Calculated properties

When cubic RbNiF3 (space group Pm-3m) is calculated with SevenNet-l3i5 (machine-learned potential), the Debye temperature from elastic constants is 409.8 K. Measurements on RbNiF3 (P63/mmc) find a Debye temperature of 325 K (single crystal, calorimetric, low temperature, lattice part after subtracting calculated spin-wave specific heat, ac calorimetry).

We ran PBEsol on tetragonal BClHfN2 (space group I-4m2, No. 119) and found that its Debye temperature from elastic constants is 318.0 K.

We ran PBEsol on Sc3InN4 (space group C2/m) and found that its Debye temperature from elastic constants is 722.5 K.

When L12 FeNi3 is calculated with optB86b-vdW, the Debye temperature from elastic constants is 508.5 K. Experiment gives FeNi3 (phase not stated) a Debye temperature of 400 K (calorimetric, approximate value, specific heat).

We ran PET-OMat-S (machine-learned potential) on wurtzite carborundum (wurtzite input cell) and found that its Debye temperature from elastic constants is 1146 K. When SiC (3C, F-43m) is measured, the Debye temperature is 1200 K (quoted as acoustic-phonon Debye temperature, approximate).

We ran PBE on trigonal Ge3Si2Sn (space group P3m1, No. 156) and found that its Debye temperature from elastic constants is 353.4 K.

When trigonal As2Ga3P (space group P3m1, No. 156) is calculated with PBE, the Debye temperature from elastic constants is 354.7 K.

We ran PBEsol on tetragonal MgO2Sr (space group P4/mmm, No. 123) and found that its Debye temperature from elastic constants is 567.0 K.

When orthorhombic As2B4PSb (space group Pmm2, No. 25) is calculated with GFN1-xTB (tight binding), the Debye temperature from elastic constants is 646.5 K.

When ZrGeO4 (space group Cmmm) is calculated with PBE, the Debye temperature from elastic constants is 630.4 K.

We ran LDA on trigonal Al3GaN6Sc2 (space group P3m1, No. 156) and found that its Debye temperature from elastic constants is 924.8 K.

We ran r²SCAN on α-Ti (space group P63/mmc) and found that its Debye temperature from elastic constants is 451.8 K. When Ti (P63/mmc) is measured, the Debye temperature is 420 K (α, calorimetric).